Calculated properties

Q: What does rev-vdW-DF2 give for subsurface interstitial B under the Al-terminated RuAl(100) surface (1.4 B atoms/nm², most stable site up to 2.15 Å deep) (remark: metastable, as a structure with a displaced host atom lies lower)?
A: The h_B above the clean-surface top atomic plane is -2.22 Å, the shortest d(B–Ru) is 1.92 Å, the shortest d(B–Al) is 2.29 Å and the Bader charge on B is -0.71 e.

Q: What does rev-vdW-DF2 give for an interstitial B atom beneath the Ta(110) surface (1.6 B atoms/nm², most stable site up to 2.15 Å deep)?
A: The h_B above the clean-surface top atomic plane is -0.90 Å, the shortest d(B–Ta) is 2.09 Å and the Bader charge on B is -1.45 e.